1. initially bare 4H-SiC(11-20), after adsorbing 3.7 HF per nm², 1.07 nm² cell: r²SCAN+rVV10 pre-modification mean Bader charge of surface C that becomes bonded to 1 added H -2.78 e, Q_Bader (mean, after modification) of surface C bonded to 1 added H -2.22 e, mean interatomic distance, prior to modification, along the C–Si back bonds that stay intact, for surface C binding 1 added H 1.799 Å, mean bond distance from surface C carrying 1 added H to its back-bonded Si neighbours, intact bonds, after modification 1.867 Å
2. Cl/Ir(100) with 10.2 Cl atoms nm⁻² adsorbed on the originally clean surface, cell area 1.18 nm²: r²SCAN+rVV10 pre-modification mean Bader charge of surface Ir that becomes bonded to 1 added Cl -0.06 e, Q_Bader (mean, after modification) of surface Ir bonded to 1 added Cl 0.19 e, initial mean bond distance to back-bonded Ir neighbors, intact bonds, for surface Ir that takes up 1 added Cl 2.673 Å, d_bb(Ir–Ir), mean over intact back bonds, after modification, surface Ir bonded to 1 added Cl 2.677 Å
3. GaN(10-10), with one OH on each top Ga and one H on each top N, after adsorbing 4.1 HF per nm², 0.99 nm² cell: r²SCAN+rVV10 (remark: a rebuilt layer, which a real surface needn't reach) mean Bader charge before the modification, lifted surface N bonded to 1 H of the added atoms -1.51 e, average Bader atomic charge after the modification, for lifted surface N bonded to 1 of the added H -1.26 e, initial mean length of the N–Ga back bonds that survive modification, for surface N that ends up lifted and bonded to 1 added H 1.951 Å, d_avg of uncleaved nitrogen–gallium back bonds once the surface is modified (lifted surface N carrying 1 added H) 1.954 Å
4. HCl-adsorbed GaAs(110) (surface density 4.4 HCl nm⁻², no preadsorbed species), cell area 1.35 nm²: r²SCAN+rVV10 pre-modification mean Bader charge of surface As that becomes bonded to 1 added H -0.63 e, Q_Bader (mean, after modification) of surface As bonded to 1 added H -0.30 e, mean interatomic distance, prior to modification, along the As–Ga back bonds that stay intact, for surface As binding 1 added H 2.435 Å, mean bond distance from surface As carrying 1 added H to its back-bonded Ga neighbours, intact bonds, after modification 2.439 Å
5. O/H-Ge(111) (one H atop every surface Ge, 0.8 O per nm²), cell area 1.25 nm²: r²SCAN+rVV10 pre-modification mean Bader charge of surface Ge that becomes bonded to 1 added O 0.31 e, Q_Bader (mean, after modification) of surface Ge bonded to 1 added O 0.65 e, initial mean bond distance to back-bonded Ge neighbors, intact bonds, for surface Ge that takes up 1 added O 2.438 Å, d_bb(Ge–Ge), mean over intact back bonds, after modification, surface Ge bonded to 1 added O 2.442 Å
6. initially bare tetragonal SrTiO3(001), TiO2-ended, after adsorbing 9.9 HF per nm², 1.21 nm² cell: r²SCAN+rVV10 (remark: a rebuilt layer, which a real surface needn't reach) pre-modification mean Bader charge of surface O that becomes bonded to 1 added H -1.25 e, Q_Bader (mean, after modification) of surface O bonded to 1 added H -1.30 e, mean length of the intact back bonds to Sr, Ti before the modification (surface O bonded to 1 H of the added atoms) 2.311 Å, mean length of the intact back bonds to Sr, Ti after the modification (surface O bonded to 1 H of the added atoms) 2.445 Å
7. initially bare α-Al2O3(0001), after replacing 5.1 O per nm² by S, cell area 1.37 nm²: r²SCAN+rVV10 (remark: a rebuilt layer, which a real surface needn't reach) mean Bader charge before the modification, lifted surface Al bonded to 3 S of the added atoms 2.57 e, average Bader atomic charge after the modification, for lifted surface Al bonded to 3 of the added S 2.41 e
8. initially bare bixbyite Y2O3(111), after adsorbing 4.6 HBr per nm², 1.94 nm² cell: r²SCAN+rVV10 (remark: a rebuilt layer, which a real surface needn't reach) pre-modification mean Bader charge of surface O that becomes bonded to 1 added H -1.46 e, Q_Bader (mean, after modification) of surface O bonded to 1 added H -1.37 e, mean interatomic distance, prior to modification, along the O–Y back bonds that stay intact, for surface O binding 1 added H 2.206 Å, mean bond distance from surface O carrying 1 added H to its back-bonded Y neighbours, intact bonds, after modification 2.374 Å
9. restructured clean m-ZrO2(001) after adsorption of 8.4 HCl molecules per nm², cell area 1.07 nm²: r²SCAN+rVV10 (remark: a rebuilt layer, which a real surface needn't reach) pre-modification mean Bader charge of surface Zr that becomes bonded to 2 added Cl 2.60 e, Q_Bader (mean, after modification) of surface Zr bonded to 2 added Cl 2.65 e, mean interatomic distance, prior to modification, along the Zr–O back bonds that stay intact, for surface Zr binding 2 added Cl 2.102 Å, mean bond distance from surface Zr carrying 2 added Cl to its back-bonded O neighbours, intact bonds, after modification 2.134 Å
10. initially bare rutile GeO2(110), after adsorbing 0.9 HF per nm², 1.07 nm² cell: r²SCAN+rVV10 (remark: sensitive to the slab's thickness) pre-modification mean Bader charge of surface O that becomes bonded to 1 added H -1.23 e, Q_Bader (mean, after modification) of surface O bonded to 1 added H -1.25 e, mean interatomic distance, prior to modification, along the O–Ge back bonds that stay intact, for surface O binding 1 added H 1.787 Å, mean bond distance from surface O carrying 1 added H to its back-bonded Ge neighbours, intact bonds, after modification 1.935 Å
11. initially bare Ru(10-10), after adsorbing 6.5 N per nm², 0.92 nm² cell: r²SCAN+rVV10 (remark: r2SCAN+rVV10's magnetism here may be an artefact) pre-modification mean Bader charge of surface Ru that becomes bonded to 1 added N -0.04 e, Q_Bader (mean, after modification) of surface Ru bonded to 1 added N 0.27 e, initial mean bond distance to back-bonded Ru neighbors, intact bonds, for surface Ru that takes up 1 added N 2.637 Å, d_bb(Ru–Ru), mean over intact back bonds, after modification, surface Ru bonded to 1 added N 2.660 Å
12. initially bare InP(110), after adsorbing 5.4 Br per nm², 1.47 nm² cell: r²SCAN+rVV10 (remark: a rebuilt layer, which a real surface needn't reach) mean Bader charge before the modification, lifted surface In bonded to 2 Br of the added atoms 0.87 e, average Bader atomic charge after the modification, for lifted surface In bonded to 2 of the added Br 1.19 e, initial mean length of the In–P back bonds that survive modification, for surface In that ends up lifted and bonded to 2 added Br 2.509 Å, d_avg of uncleaved indium–phosphorus back bonds once the surface is modified (lifted surface In carrying 2 added Br) 2.677 Å
13. Cl/Pd(100) with 13.2 Cl atoms nm⁻² adsorbed on the originally clean surface, cell area 1.21 nm²: r²SCAN+rVV10 (remark: a rebuilt layer, which a real surface needn't reach; its electronic state is in doubt; r2SCAN+rVV10's magnetism here may be an artefact) mean Bader charge before the modification, lifted surface Pd bonded to 4 Cl of the added atoms -0.03 e, average Bader atomic charge after the modification, for lifted surface Pd bonded to 4 of the added Cl 0.69 e, mean interatomic distance r(Pd–Pd) in the intact back bonds before the surface is modified, for a lifted surface Pd that goes on to bind 4 added Cl 2.751 Å, final (post-modification) average length of the surviving Pd–Pd back bonds of a lifted surface Pd that has gained 4 Cl from the added atoms 2.970 Å
14. 3.3 HF nm⁻² on initially bare hexagonal La2O3(0001), cell area 1.20 nm²: r²SCAN+rVV10 (remark: a rebuilt layer, which a real surface needn't reach) pre-modification mean Bader charge of surface La that becomes bonded to 1 added F 2.08 e, Q_Bader (mean, after modification) of surface La bonded to 1 added F 2.12 e, mean interatomic distance, prior to modification, along the La–O back bonds that stay intact, for surface La binding 1 added F 2.490 Å, mean bond distance from surface La carrying 1 added F to its back-bonded O neighbours, intact bonds, after modification 2.431 Å
15. initially bare Rh(100), after adsorbing 10.5 I per nm², 1.15 nm² cell: r²SCAN+rVV10 (remark: a rebuilt layer, which a real surface needn't reach; its electronic state is in doubt; r2SCAN+rVV10's magnetism here may be an artefact) pre-modification mean Bader charge of surface Rh that becomes bonded to 2 added I -0.04 e, Q_Bader (mean, after modification) of surface Rh bonded to 2 added I 0.01 e, initial mean bond distance to back-bonded Rh neighbors, intact bonds, for surface Rh that takes up 2 added I 2.649 Å, d_bb(Rh–Rh), mean over intact back bonds, after modification, surface Rh bonded to 2 added I 2.671 Å
16. F/Au(111) with 3.4 F atoms nm⁻² adsorbed on the originally clean surface, cell area 0.87 nm²: r²SCAN+rVV10 pre-modification mean Bader charge of surface Au that becomes bonded to 1 added F -0.03 e, Q_Bader (mean, after modification) of surface Au bonded to 1 added F 0.16 e, initial mean bond distance to back-bonded Au neighbors, intact bonds, for surface Au that takes up 1 added F 2.907 Å, d_bb(Au–Au), mean over intact back bonds, after modification, surface Au bonded to 1 added F 2.912 Å
17. F/Si(111), coverage 15.6 F nm⁻², adsorbed on the clean 2×2 adatom/rest-atom reconstruction, cell area 1.53 nm²: r²SCAN+rVV10 (remark: a rebuilt layer, which a real surface needn't reach) pre-modification mean Bader charge of surface Si that becomes bonded to 3 added F 0.13 e, initial mean bond distance to back-bonded Si neighbors, intact bonds, for surface Si that takes up 3 added F 2.470 Å, d_bb(Si–Si), mean over intact back bonds, after modification, surface Si bonded to 3 added F 2.330 Å
18. initially bare In0.5Ga0.5As(110), after adsorbing 16.5 Cl per nm², 1.46 nm² cell: r²SCAN+rVV10 (remark: a rebuilt layer, which a real surface needn't reach; the alloy is an ordered stand-in) pre-modification mean Bader charge of surface In that becomes bonded to 2 added Cl 0.76 e, Q_Bader (mean, after modification) of surface In bonded to 2 added Cl 1.18 e, mean interatomic distance, prior to modification, along the In–As back bonds that stay intact, for surface In binding 2 added Cl 2.616 Å, mean bond distance from surface In carrying 2 added Cl to its back-bonded As neighbours, intact bonds, after modification 2.666 Å
19. initially bare Ag(111), after adsorbing 1.2 F per nm², 0.86 nm² cell: r²SCAN+rVV10 pre-modification mean Bader charge of surface Ag that becomes bonded to 1 added F -0.02 e, Q_Bader (mean, after modification) of surface Ag bonded to 1 added F 0.17 e, initial mean bond distance to back-bonded Ag neighbors, intact bonds, for surface Ag that takes up 1 added F 2.881 Å, d_bb(Ag–Ag), mean over intact back bonds, after modification, surface Ag bonded to 1 added F 2.908 Å
20. bare ZrN(100) following oxygen adsorption, 1.2 × 10¹⁴ cm⁻² O added, cell area 0.84 nm²: r²SCAN+rVV10 (remark: a rebuilt layer, which a real surface needn't reach) pre-modification mean Bader charge of surface Zr that becomes bonded to 1 added O 1.99 e, Q_Bader (mean, after modification) of surface Zr bonded to 1 added O 2.25 e, mean interatomic distance, prior to modification, along the Zr–N back bonds that stay intact, for surface Zr binding 1 added O 2.293 Å, mean bond distance from surface Zr carrying 1 added O to its back-bonded N neighbours, intact bonds, after modification 2.368 Å
21. amorphous Si3N4 model with F and NH, rearranged, after 1.7 HF per square nanometre have adsorbed, cell area 1.16 nm²: r²SCAN+rVV10 (remark: a rebuilt layer, which a real surface needn't reach; one patch of a glass that a learned potential made) pre-modification mean Bader charge of surface Si that becomes bonded to 1 added F 3.23 e, Q_Bader (mean, after modification) of surface Si bonded to 1 added F 3.28 e, mean interatomic distance, prior to modification, along the Si–N back bonds that stay intact, for surface Si binding 1 added F 1.722 Å, mean bond distance from surface Si carrying 1 added F to its back-bonded N neighbours, intact bonds, after modification 1.722 Å
22. diamond(100)-(2×1), with one H on each dimer atom, after replacing 7.9 H per nm² by Cl, cell area 1.01 nm²: r²SCAN+rVV10 pre-modification mean Bader charge of surface C that becomes bonded to 1 added Cl 0.01 e, Q_Bader (mean, after modification) of surface C bonded to 1 added Cl 0.12 e, initial mean bond distance to back-bonded C neighbors, intact bonds, for surface C that takes up 1 added Cl 1.566 Å, d_bb(C–C), mean over intact back bonds, after modification, surface C bonded to 1 added Cl 1.566 Å
23. initially bare α-MoO3(010), after replacing 5.4 O per nm² by S, cell area 1.29 nm²: r²SCAN+rVV10 (remark: the slab may be too thin) pre-modification mean Bader charge of surface Mo that becomes bonded to 1 added S 2.80 e, Q_Bader (mean, after modification) of surface Mo bonded to 1 added S 2.47 e, mean interatomic distance, prior to modification, along the Mo–O back bonds that stay intact, for surface Mo binding 1 added S 1.952 Å, mean bond distance from surface Mo carrying 1 added S to its back-bonded O neighbours, intact bonds, after modification 1.949 Å